First-principles data

When cubic Sn3Pb5 (space group P-43m, #215) is calculated with PET-MAD-S 1.6 (machine-learned potential), the shear modulus (Hill average) is 14.05 GPa, the Young's modulus (Hill average) is 37.30 GPa, the highest zone-centre vibration of the computed cell is 149.3 cm⁻¹, the energy of mixing from Sn and Pb in the Fd-3m structure is 22.50 meV/atom, the Poisson's ratio (Hill average) is 0.328 and the longitudinal speed of sound in a polycrystal is 2.720 km/s.

When NaZnSb (space group P-6m2) is calculated with DFT-PBEsol, the shear modulus (Hill average) is 11.59 GPa, the Young's modulus (Hill average) is 30.85 GPa, the elastic constant C11 is 104.6 GPa, the elastic constant C12 is 40.97 GPa, the elastic constant C13 is 2.88 GPa and the elastic constant C33 is 32.06 GPa.

We ran PET-MAD-S 1.6 (machine-learned potential) on TiMoCAs (space group P63mc) and found that its shear modulus (Hill average) is 89.52 GPa, its Young's modulus (Hill average) is 230.6 GPa, its elastic constant C11 is 274.2 GPa, its elastic constant C12 is 113.3 GPa, its elastic constant C13 is 149.8 GPa and its elastic constant C33 is 257.6 GPa.

We ran PET-OMat-S (machine-learned potential) on hexagonal Zr3Ti3Sn2P (space group P-62m, #189) and found that its shear modulus (Hill average) is 68.68 GPa, its Young's modulus (Hill average) is 172.4 GPa, its elastic constant C11 is 203.9 GPa, its elastic constant C12 is 72.44 GPa, its elastic constant C13 is 85.63 GPa and its elastic constant C33 is 164.8 GPa.

When trigonal Zr5VN6 (space group P-3m1, #164) is calculated with PET-OMAD-S (machine-learned potential) (remark: not the ground state), the shear modulus (Hill average) is 131.3 GPa, the Young's modulus (Hill average) is 335.1 GPa, the elastic constant C11 is 404.9 GPa, the elastic constant C12 is 149.2 GPa, the elastic constant C13 is 189.0 GPa and the elastic constant C33 is 377.9 GPa.

When rock-salt CaTe (space group Fm-3m) is calculated with PET-OMAD-S (machine-learned potential), the shear modulus (Hill average) is 25.65 GPa, the Young's modulus (Hill average) is 63.93 GPa, the elastic constant C11 is 95.42 GPa, the elastic constant C12 is 15.30 GPa, the elastic constant C44 is 18.88 GPa and the highest zone-centre vibration of the computed cell is 176.1 cm⁻¹.

We ran MACE-MPA-0 (machine-learned potential) on tetragonal Sc2HfInC (space group P4/mmm, #123) and found that its shear modulus (Hill average) is 85.12 GPa, its Young's modulus (Hill average) is 204.1 GPa, its elastic constant C11 is 191.6 GPa, its elastic constant C12 is 58.73 GPa, its elastic constant C13 is 66.27 GPa and its elastic constant C33 is 262.3 GPa.

When monoclinic Ca3Sn2PbSe6 (space group C2/m, #12) is calculated with SevenNet-0 (machine-learned potential), the shear modulus (Hill average) is 19.59 GPa, the Young's modulus (Hill average) is 51.51 GPa, the Poisson's ratio (Hill average) is 0.315, the longitudinal speed of sound in a polycrystal is 3.751 km/s, the transverse speed of sound in a polycrystal is 1.950 km/s and the elastic Debye temperature is 214.2 K.

When monoclinic Hf4NbVC6 (space group C2/m, #12) is calculated with PET-OMat-S (machine-learned potential), the shear modulus (Hill average) is 171.7 GPa, the Young's modulus (Hill average) is 417.5 GPa, the Poisson's ratio (Hill average) is 0.216, the longitudinal speed of sound in a polycrystal is 6.576 km/s, the transverse speed of sound in a polycrystal is 3.958 km/s and the elastic Debye temperature is 573.3 K.

When monoclinic Hf2PtSe4Te2 (space group Cm, #8) is calculated with PET-MAD-S 1.6+D3(BJ) (machine-learned potential), the shear modulus (Hill average) is 20.32 GPa, the Young's modulus (Hill average) is 50.55 GPa and the Poisson's ratio (Hill average) is 0.244.

When monoclinic Mg3Te2S (space group Cm, #8) is calculated with rVV10, the shear modulus (Hill average) is 8.23 GPa, the Young's modulus (Hill average) is 22.00 GPa, the highest zone-centre vibration of the computed cell is 319.7 cm⁻¹, the energy of mixing from MgTe and MgS in the R-3m structure is 32.22 meV/atom and the Poisson's ratio (Hill average) is 0.337.

When GaAl2B2As5 (space group Imm2) is calculated with PET-OMAD-S (machine-learned potential), the shear modulus (Hill average) is 49.34 GPa, the Young's modulus (Hill average) is 124.5 GPa, the Poisson's ratio (Hill average) is 0.261, the Vickers hardness (empirical estimate) is 7.451 GPa, the longitudinal speed of sound in a polycrystal is 5.768 km/s and the transverse speed of sound in a polycrystal is 3.279 km/s.

When monoclinic Cu2HgSnS2TeSe (space group Cm, #8) is calculated with MACE-MPA-0 (machine-learned potential), the shear modulus (Hill average) is 16.14 GPa, the Young's modulus (Hill average) is 43.61 GPa, the highest zone-centre vibration of the computed cell is 268.6 cm⁻¹, the energy of mixing from Cu2HgSnS2Se2 and Cu2HgSnS2Te2 in the Fmm2 structure is 2.922 meV/atom, the Poisson's ratio (Hill average) is 0.351 and the longitudinal speed of sound in a polycrystal is 3.441 km/s.

We ran DFT-PBEsol on cubic Ba2AlTaO6 (space group Fm-3m, #225) and found that its shear modulus (Hill average) is 104.9 GPa, its Young's modulus (Hill average) is 262.6 GPa, its elastic constant C11 is 276.8 GPa, its elastic constant C12 is 126.0 GPa and its elastic constant C44 is 130.8 GPa.

When PTaO4 (space group Amm2) is calculated with MACE-MPA-0+D3(BJ) (machine-learned potential), the shear modulus (Hill average) is 33.83 GPa, the Young's modulus (Hill average) is 92.84 GPa, the highest zone-centre vibration of the computed cell is 1042 cm⁻¹, the Poisson's ratio (Hill average) is 0.372, the longitudinal speed of sound in a polycrystal is 6.020 km/s and the transverse speed of sound in a polycrystal is 2.716 km/s.

When FeTeSe (space group Pmn21) is calculated with PET-OMat-S (machine-learned potential), the shear modulus (Hill average) is 74.38 GPa, the Young's modulus (Hill average) is 183.3 GPa, the Poisson's ratio (Hill average) is 0.232, the longitudinal speed of sound in a polycrystal is 5.266 km/s, the transverse speed of sound in a polycrystal is 3.111 km/s and the elastic Debye temperature is 385.2 K.

When cubic TaRuBi (space group F-43m, #216) is calculated with PET-MAD-S 1.6+D3(BJ) (machine-learned potential), the shear modulus (Hill average) is 56.62 GPa, the Young's modulus (Hill average) is 154.5 GPa, the elastic constant C11 is 299.2 GPa, the elastic constant C12 is 135.4 GPa, the elastic constant C44 is 44.06 GPa and the Poisson's ratio (Hill average) is 0.364.

When tetragonal MoRh6Al (space group P4/mmm, #123) is calculated with PET-OMAD-S (machine-learned potential), the shear modulus (Hill average) is 142.0 GPa, the Young's modulus (Hill average) is 358.7 GPa, the elastic constant C11 is 466.6 GPa, the elastic constant C12 is 102.5 GPa, the elastic constant C13 is 185.0 GPa and the elastic constant C33 is 392.0 GPa.

We ran MACE-MPA-0 (machine-learned potential) on NbZrCGe (space group P-6m2) and found that its shear modulus (Hill average) is 84.33 GPa, its Young's modulus (Hill average) is 218.4 GPa, its elastic constant C11 is 275.8 GPa, its elastic constant C12 is 118.2 GPa, its elastic constant C13 is 136.0 GPa and its elastic constant C33 is 268.7 GPa.

When monoclinic Cs2PbZn2Se3S (space group Cm, #8) is calculated with PET-OMat-S (machine-learned potential), the shear modulus (Hill average) is 12.88 GPa, the Young's modulus (Hill average) is 32.36 GPa, the Poisson's ratio (Hill average) is 0.257, the longitudinal speed of sound in a polycrystal is 2.761 km/s, the transverse speed of sound in a polycrystal is 1.580 km/s and the elastic Debye temperature is 166.0 K.

When Cd5SnS5Te (space group P3m1) is calculated with MACE-MPA-0 (machine-learned potential), the shear modulus (Hill average) is 8.66 GPa, the Young's modulus (Hill average) is 24.86 GPa, the elastic constant C11 is 75.87 GPa, the elastic constant C12 is 56.76 GPa, the elastic constant C13 is 47.89 GPa and the elastic constant C33 is 125.2 GPa.

When orthorhombic Rh2B (space group Pnnm, #58) is calculated with PET-OMat-S (machine-learned potential), the shear modulus (Hill average) is 63.16 GPa, the Young's modulus (Hill average) is 173.2 GPa, the Poisson's ratio (Hill average) is 0.371, the longitudinal speed of sound in a polycrystal is 5.581 km/s, the transverse speed of sound in a polycrystal is 2.525 km/s and the elastic Debye temperature is 369.2 K.

We ran EAM (force field) on Ti3CuAl2 (space group P2/m) and found that its shear modulus (Hill average) is 32.32 GPa, its Young's modulus (Hill average) is 87.50 GPa, its Poisson's ratio (Hill average) is 0.354, its longitudinal speed of sound in a polycrystal is 5.699 km/s, its transverse speed of sound in a polycrystal is 2.712 km/s and its elastic Debye temperature is 357.1 K.

When ikunolite (Bi4S3) (space group R-3m, #166) is calculated with PET-OMAD-S (machine-learned potential), the shear modulus (Hill average) is 17.07 GPa, the Young's modulus (Hill average) is 44.84 GPa, the elastic constant C11 is 69.41 GPa, the elastic constant C12 is 32.40 GPa, the elastic constant C13 is 30.88 GPa and the elastic constant C33 is 44.45 GPa.

When rhombohedral IrF3 (space group R-3c, #167) is calculated with PET-OMAD-S (machine-learned potential), the shear modulus (Hill average) is 27.33 GPa, the Young's modulus (Hill average) is 71.32 GPa, the elastic constant C11 is 87.96 GPa, the elastic constant C12 is 30.46 GPa, the elastic constant C13 is 56.80 GPa and the elastic constant C33 is 98.66 GPa.

When monoclinic Ti3NbAl4 (space group Pm, #6) is calculated with PET-OMAD-S (machine-learned potential), the shear modulus (Hill average) is 68.50 GPa, the Young's modulus (Hill average) is 172.0 GPa, the highest zone-centre vibration of the computed cell is 348.0 cm⁻¹, the energy of mixing from TiAl and NbAl in the Pnma structure is -10.17 meV/atom, the Poisson's ratio (Hill average) is 0.256 and the longitudinal speed of sound in a polycrystal is 6.838 km/s.

When CrFeCoPb (space group F-43m) is calculated with PET-OMat-S (machine-learned potential), the shear modulus (Hill average) is 44.11 GPa, the Young's modulus (Hill average) is 117.2 GPa, the elastic constant C11 is 137.4 GPa, the elastic constant C12 is 101.8 GPa, the elastic constant C44 is 79.66 GPa and the Poisson's ratio (Hill average) is 0.328.

When trigonal RbLaSnBr6 (space group P312, #149) is calculated with DFT-PBEsol, the shear modulus (Hill average) is 3.20 GPa, the Young's modulus (Hill average) is 8.65 GPa, the elastic constant C11 is 21.07 GPa, the elastic constant C12 is 14.67 GPa, the elastic constant C13 is 7.06 GPa and the elastic constant C33 is 7.46 GPa.

We ran PET-OMat-S (machine-learned potential) on tetragonal La2CdO2 (space group I4/mmm, #139) and found that its shear modulus (Hill average) is 27.45 GPa, its Young's modulus (Hill average) is 69.05 GPa, its elastic constant C11 is 102.6 GPa, its elastic constant C12 is 43.36 GPa, its elastic constant C13 is 27.62 GPa and its elastic constant C33 is 54.16 GPa.

When trigonal KPbIrH6 (space group P3m1, #156) is calculated with DFT-PBEsol, the shear modulus (Hill average) is 9.39 GPa, the Young's modulus (Hill average) is 24.11 GPa, the elastic constant C11 is 56.37 GPa, the elastic constant C12 is 20.30 GPa and the elastic constant C13 is 6.51 GPa.

We ran MACE-MPA-0 (machine-learned potential) on trigonal PtPbPO6 (space group P312, #149) and found that its shear modulus (Hill average) is 45.86 GPa, its Young's modulus (Hill average) is 117.3 GPa, its elastic constant C11 is 223.4 GPa, its elastic constant C12 is 96.06 GPa, its elastic constant C13 is 42.06 GPa and its elastic constant C33 is 91.13 GPa.

We ran PET-OMat-S (machine-learned potential) on BaSrRh2Co2As4 (space group C222) and found that its shear modulus (Hill average) is 27.47 GPa, its Young's modulus (Hill average) is 72.77 GPa, its highest zone-centre vibration of the computed cell is 258.6 cm⁻¹, its energy of mixing from SrRhCoAs2 and BaRhCoAs2 in the I-4m2 structure is 6.680 meV/atom, its Poisson's ratio (Hill average) is 0.325 and its longitudinal speed of sound in a polycrystal is 3.900 km/s.